DFT results

When cubic Ti4Sb3 [I-43d, cubic] is calculated with optB88-vdW, the density of states within about 0.4 eV of the Fermi level is 0.931 states/eV per atom. We ran r2SCAN on the (100) surface plane of monoclinic CuSn4AuBi4 [C2, monoclinic] (6.6 Å thick) and found that its calculated band gap is 0.0 eV. We ran r2SCAN on a neutral nitrogen monovacancy (next to 4 In and 2 Y) in cubic YIn3N4 [Pm-3m, cubic] (32-atom supercell) and found that its density of states within about 0.4 eV of the Fermi level is 0.146 states/eV per atom. When cubic Laves phase ZrFe2 is calculated with BLYP, the density of states within about 0.4 eV of the Fermi level is 0.905 states/eV per atom, the spin polarisation near the Fermi level is -14.52 % and the largest spin moment on one atom is 1.723 μB. When it is measured, the ordered moment is 1.56 μB (MgCu2 type, for Fe). We ran PBEsol on the (010) surface plane of orthorhombic InGa2As3 [Cmc2_1, orthorhombic] (7.1 Å thick) and found that its ionization energy is 4.9 eV. When the (0001) surface plane of trigonal Pt2Ni [P-3m1, trigonal] (6.5 Å thick) is calculated with WC, the density of states within about 0.2 eV of the Fermi level is 1.453 states/eV per atom, the spin polarisation near the Fermi level is -71.77 % and the largest spin moment on one atom is 1.007 μB. We ran PBEsol on the (100) surface plane of orthorhombic HfMoO5 [Pmn2_1, orthorhombic] (7.7 Å thick) and found that its mean distance to the nearest neighbour is 1.857 Å, its distance between the film's outermost nuclei is 8.016 Å and its shortest distance between two atoms is 1.682 Å. When Sr3CaSi8 [C222] is calculated with PBEsol, the energy of formation is -0.4 eV/atom. When the (010) surface of GaAlAs2 [Cm] (10.1 Å film) is calculated with PBEsol, the ionization energy is 5.2 eV. When PTeAsSe2 [Cm] is calculated with HSE06@PBE (remark: doubtful: the step to a band edge, which was taken from another method's bands, may not hold here), the calculated band gap is 0.5 eV. When the (110) surface of Ba2CaOsO6 [Fm-3m] (9.0 Å film) is calculated with PBE (remark: doubtful), the density of states within about 0.2 eV of the Fermi level is 0.226 states/eV per atom, the spin polarisation near the Fermi level is 88.70 % and the largest spin moment on one atom is 1.048 μB. We ran PBE on the (010) surface plane of orthorhombic ZrPtSi2 [Pmc2_1, orthorhombic] (20.8 Å thick) and found that its density of states within about 0.2 eV of the Fermi level is 0.613 states/eV per atom. When FePb2TaO6 [Fm-3m] is calculated with r2SCAN (remark: doubtful: it includes the strain energy of another functional's geometry), the energy of formation is -2.1 eV/atom. When the (010) surface plane of orthorhombic barium difluoride [Pnma, orthorhombic] (4.1 Å thick) is calculated with PBE, the mean distance to the nearest neighbour is 2.571 Å, the distance between the film's outermost nuclei is 2.545 Å and the shortest distance between two atoms is 2.569 Å. We ran PBEsol+D3(BJ) on a two-dimensional structure of 14H-cadmium diiodide (3L) and found that its electron affinity is 3.8 eV. When PbSn4SeTe4 [I4/mmm] is calculated with PET-OMat-S (machine-learned potential), the shear modulus (Hill average) is 19.68 GPa, the Young's modulus (Hill average) is 50.70 GPa, the elastic constant C11 is 66.54 GPa, the elastic constant C12 is 44.91 GPa, the elastic constant C13 is 8.41 GPa and the elastic constant C33 is 102.2 GPa.